At the r2SCAN+SOC level, Al₃Ga₂InAs₆ in P3m1, no. 156 shows an energy of formation of -0.51 eV/atom. According to r2SCAN+D3(BJ)-ATM, BiAg₅Ba₂Se₃S₃ in Cm, no. 8 (remark: doubtful: it includes the strain energy of another functional's geometry) has an energy of formation of -0.89 eV/atom. At the BEEF-vdW level, PbCdC₄N₄S₄ in C2, no. 5 (remark: doubtful: it relaxed to a cell whose proportions differ from the given one's by over 8%) shows an energy of formation of 0.00 eV/atom. According to rVV10, TiZr₂S₃H₃I₃ in Cm, no. 8 has an energy of formation of -1.11 eV/atom. At the PET-MAD-S 1.6 (machine-learned potential) level, Sc4Ru in I4/m shows an energy of formation of -0.33 eV/atom. According to HSE06, AlCuTi₂ in Amm2, no. 38 has an energy of formation of -0.18 eV/atom. At the r²SCAN level, Hg₂Cd₂MgSe₅ in I-4m2, no. 119 shows an energy of formation of -0.70 eV/atom. According to PBEsol, SnLaAg in P4/nmm, no. 129 has an energy of formation of -0.64 eV/atom. According to r²SCAN, SnWHf in I4/mmm, no. 139 has an energy of formation of -0.06 eV/atom. At the LDA level, SiAsS in P-1, no. 2 (remark: doubtful: it relaxed to a cell whose proportions differ from the given one's by over 8%) shows an energy of formation of -0.34 eV/atom. According to HSE06, Ta4Si3Ge in C2/m (remark: doubtful: it includes the strain energy of another functional's geometry) has an energy of formation of -0.26 eV/atom. At the LAK level, Al₂CuNiCo in P3m1, no. 156 shows an energy of formation of -0.10 eV/atom. At the optB86b-vdW level, HgZn₃La₂Mg₄ in Amm2, no. 38 (remark: doubtful: it includes the strain energy of another functional's geometry) shows an energy of formation of -0.28 eV/atom. At the r²SCAN level, L12 Ir₃Ti shows an energy of formation of -0.78 eV/atom. According to PBEsol, VCuLi₂S₃Se in Cm, no. 8 has an energy of formation of -0.91 eV/atom. According to MS2, Ga₂PdSc₃ in P4/mmm, no. 123 (remark: doubtful: it includes the strain energy of another functional's geometry) has an energy of formation of -0.74 eV/atom. According to r2SCAN+rVV10, CrNiCuS₄ in I222, no. 23 has an energy of formation of -0.53 eV/atom. According to PET-OMat-S (machine-learned potential), In₂AlSr₃ in P4/mmm, no. 123 has an energy of formation of -0.32 eV/atom. According to LDA, AuMgBa in P4/nmm, no. 129 (remark: doubtful: it includes the strain energy of another functional's geometry) has an energy of formation of -0.56 eV/atom. According to SevenNet-0 (machine-learned potential), YLaPdCu in F-43m has an energy of formation of -0.51 eV/atom. At the HSE06 level, ScSbO3 in R3m shows an energy of formation of -2.49 eV/atom. At the PET-MAD-S 1.6 (machine-learned potential) level, Sn2PbSi5 in Cm shows an energy of formation of 0.20 eV/atom. According to r²SCAN, CsFr₃Br₄Cl₄ in Amm2, no. 38 has an energy of formation of -1.57 eV/atom. According to r²SCAN, SrPdCd4 in F-43m has an energy of formation of -0.23 eV/atom.